Calculated properties

Al2 Se3 Te2 Zn2 (P-3m1, trigonal) by rVV10 (remark: without LO-TO splitting) => highest Γ-point phonon frequency 430 cm⁻¹
In1 Ni2 Sn1 (Cmcm, orthorhombic) by MACE-MPA-0 (machine-learned potential) => ΔE_f -0.07 eV atom⁻¹